formula & space group & case & method & result \\
\hline
AlTlPAs & R3m, no. 160 & - & PBEsol+D3(BJ) & wavenumber of the lowest-lying optical phonon at the Brillouin zone centre (negative if imaginary) 45.86 cm^-1 \\
GaSnC2 & R-3m & at 7.5 GPa & DFT (PBE) & computed band gap E$_g$ 0.00 eV \\